Calculated properties

amorphous InGaZnO4, In atom (bonded to 6 O at 2.16 to 2.23 Å), defect-free, quenched sample 2 by HSE06 on r2SCAN geometries (remark: such values missed their lab check, which had only other elements; a learned potential made the glass; the sign means little, as η is near 1) -> ¹¹⁵In quadrupolar coupling constant C_Q 78 MHz